Within DFT-r2SCAN, TiW7 [Im-3m] is found to have a DOS at the Fermi level of 0.31 per eV per atom.

Within DFT-r2SCAN, Hf4Bi2AsP [P-3m1] is found to have a DOS at the Fermi level of 0.25 per eV per atom.

Within DFT-r2SCAN, La3Rh7Zn2 [R-3m] is found to have a DOS at the Fermi level of 0.45 per eV per atom.

Within r2SCAN+rVV10, NH4ReCl6 [C2/c, No. 15] is found to have a DOS at the Fermi level of 0.32 per eV per atom.

Ta2NbSe4S2 [P3m1, No. 156] was studied in r2SCAN+rVV10, where its DOS at the Fermi level equals 0.46 per eV per atom.

Within DFT-r2SCAN, Zr [Ibam] is found to have a DOS at the Fermi level of 1.05 per eV per atom.

Within DFT-r2SCAN, BaNi2Ga2 [Fddd, No. 70] is found to have a DOS at the Fermi level of 0.61 per eV per atom.

Sr2PdCu3Sn4 [P-4m2, No. 115] was studied in DFT-r2SCAN, where its DOS at the Fermi level equals 0.42 per eV per atom.

BaPtCuAl5 [Imm2, No. 44] was studied in DFT-r2SCAN, where its DOS at the Fermi level equals 0.28 per eV per atom.

Within DFT-r2SCAN, Dy3NiSi2 [Pnma, No. 62] is found to have a DOS at the Fermi level of 0.41 per eV per atom.

Ba3Pt7Ag2 [R-3m] was studied in DFT-r2SCAN, where its DOS at the Fermi level equals 0.40 per eV per atom.

Within DFT-r2SCAN, TiNiAl2 [P4/mmm, No. 123] is found to have a DOS at the Fermi level of 0.44 per eV per atom.